crystal  symmetry  system  functional  result
barium cobalt platinum nitride (Ba2CoPtN)  P4/mmm  6 GPa  LDA  density of states within about 0.4 eV of the Fermi level 0.512 states/eV per atom; largest spin moment on one atom 0.446 μB
Au-Ag-Sn compound AuAg2Sn3  P63/mmc  at the lattice parameters of AuCu2Sn3  WC  density of states within about 0.4 eV of the Fermi level 0.313 states/eV per atom
Sr-Pt-In compound SrPtIn  Pnma  -  r2SCAN+rVV10  density of states within about 0.4 eV of the Fermi level 0.489 states/eV per atom
nickel germanide (Ni5Ge)  Cmme  NM calculation  PBEsol  density of states within about 0.4 eV of the Fermi level 1.425 states/eV per atom; energy relative to the ferromagnetic start 0.24 meV per Ni atom
scandium nickel silicide (ScNi2Si3)  I4/mmm  under uniaxial strain of +2% in the [100] direction  PBEsol  density of states within about 0.4 eV of the Fermi level 0.487 states/eV per atom; energy relative to the unstrained cell 3.054 meV/atom; uniaxial stress, positive in tension 3.550 GPa
Ti4Zr2NbHfAs4  Amm2  -  r2SCAN  density of states within about 0.4 eV of the Fermi level 0.575 states/eV per atom
In3Se3S  R-3m  -  SCAN  density of states within about 0.4 eV of the Fermi level 0.321 states/eV per atom
vanadium sulfide (V2S5)  P21/m  uniaxially strained by +1% along [010], zero transverse strain  rev-vdW-DF2  density of states within about 0.4 eV of the Fermi level 0.267 states/eV per atom; energy relative to the unstrained cell 0.742 meV/atom; uniaxial stress, positive in tension 1.358 GPa
chromium boride (Cr5B3)  I4/mcm  -  HISS  density of states within about 0.4 eV of the Fermi level 0.440 states/eV per atom
hafnium zinc silicide (Hf2Zn3Si)  Fmmm  -  r2SCAN  density of states within about 0.4 eV of the Fermi level 0.296 states/eV per atom
Pt-Ti-Cu-Al compound Pt3Ti2CuAl6  Cmmm  -  LDA  density of states within about 0.4 eV of the Fermi level 0.497 states/eV per atom
platinum titanium niobium sulfide (PtTiNb2S8)  P3m1  3 GPa  r2SCAN+D3(BJ)  density of states within about 0.4 eV of the Fermi level 0.356 states/eV per atom
Ti10B5CSi4  Pm  under uniaxial strain of +1% in the [100] direction  r2SCAN  density of states within about 0.4 eV of the Fermi level 0.434 states/eV per atom; energy relative to the unstrained cell 0.617 meV/atom; uniaxial stress, positive in tension 1.799 GPa
cadmium vanadium oxide (Cd2V3O8)  C2/m  -  PBEsol  density of states within about 0.4 eV of the Fermi level 0.501 states/eV per atom; spin polarisation near the Fermi level 75.62 %; largest spin moment on one atom 0.975 μB
lanthanum iron sulfide (LaFeS3)  Pnma  -  PBEsol  density of states within about 0.4 eV of the Fermi level 0.752 states/eV per atom; spin polarisation near the Fermi level -48.23 %; largest spin moment on one atom 2.284 μB
titanium gallium nitride (Ti3GaN2)  P63/mmc  7.5 GPa  PBEsol  density of states within about 0.4 eV of the Fermi level 0.457 states/eV per atom